Computed values

LDA+SOC gives orthorhombic PuZnGa (space group #74) a DOS within ~0.4 eV of E$_F$ of 1.642 states/eV per atom, a maximum atom-resolved spin moment of 4.485 Bohr magnetons and a magnitude of the largest atomic orbital magnetic moment of 2.031 Bohr magnetons. HISS gives an As substitutional on P in orthorhombic LiEuPSe$_4$ (space group #40) (x_As = 16.7%) a DOS within ~0.4 eV of E$_F$ of 0.000 states/eV per atom, a M$_{tot}$ per cell of 42 Bohr magnetons and a maximum atom-resolved spin moment of 6.963 Bohr magnetons. r2SCAN gives a neutral vacancy on the Au sublattice (site 1 of 2) in tetragonal Ca$_8$PdAu$_5$ (space group #82) (28-atom simulation cell) a DOS within ~0.4 eV of E$_F$ of 0.537 states/eV per atom. PET-OMAD-S (machine-learned potential) predicts that tetragonal Ca$_2$MgCu$_4$ (space group #140) has a C44 of 21.10 GPa, a VRH Poisson's ratio of 0.413, a polycrystalline longitudinal sound velocity of 3.843 km/s, a v$_t$ (polycrystal) of 1.478 km/s and a Debye temperature from elastic constants of 183.9 K.